First-principles data

r2SCAN molecular dynamics gives one impact of a neutral 50 eV Ar atom on Si(111), with one H on each top Si atom, after 5.2 exchanges per nm² of H for Cl (incident along the normal, on a line that passes 1.16 Å from Cl 2.0 Å above the top and 1.16 Å from Si 0.1 Å below the top, slab at 0 K) (remark: the slab is thin for this impact; one trajectory, not a mean) a maximum depth d_max of Ar below the topmost host atom (negative above it) of -0.02 Å.

HSE06 ΔSCF on r2SCAN+rVV10 geometries predicts that a Si atom (bonded to N and 3 C) of intact adsorbed trimethyl(pyrrolidino)silane on hydroxylated anatase TiO2(001) at a terminal OH coverage of 4.7 nm⁻² (coverage 0.78 × 10¹⁴ cm⁻²) (remark: its lab check passed, but had no case like this; the real surface's full reconstruction is left out; at best metastable, as a reacted form is lower) has a Si 2p3/2 core-level binding energy (CLBE, from the surface's pre-adsorption vacuum level, aligned to one measured peak) of 105.95 eV.

HSE06 on r2SCAN geometries predicts that an O atom (bonded to 1 Ga and 2 Zn; 3.88 Å from the defect) at an O vacancy holding two H (charge +2; as one H on metal and a hydroxyl; the missing O was bonded to 3 In and 1 Zn; nearest metals In at 2.1 Å, In at 2.1 Å, Zn at 2.5 Å, In at 2.6 Å and Zn at 3.2 Å) in a-InGaZnO (In:Ga:Zn = 2:1:3) (remark: such values missed their lab check; a learned potential made the glass) has a C_Q(¹⁷O) of 4.42 MHz.

r²SCAN predicts that Zn migration by the interstitial mechanism in zinc-blende GaAs (F-43m) (path: the lowest for long-range travel, charge 0) (remark: a rival form or path lies close; this method missed its lab check) has a lowest principal value of the elastic dipole difference, saddle point minus orientation-averaged ground state (positive = expansive) of -1.8 eV, an intermediate principal value of the saddle-point elastic dipole tensor relative to the orientation-averaged ground state (positive = expansive) of -0.6 eV and a ΔP_max, largest principal elastic dipole of the transition state after subtracting the orientation-averaged ground-state dipole (positive for dilatation of the crystal) of 3.3 eV.